DFT results

r2SCAN+rVV10 run on BaSrMnTe3 [Pnma] finished: mean electron mass = 0.62 m_e
r2SCAN meta-GGA run on Li3CmS3 [R-3] finished: mean electron mass = 11.00 m_e
r2SCAN meta-GGA run on dipotassium acetylide (K₂C₂) [I4₁/acd, No. 142] finished: mean electron mass = 1.30 m_e
r2SCAN meta-GGA run on Sr2As2S5 [Pca21] finished: mean electron mass = 0.40 m_e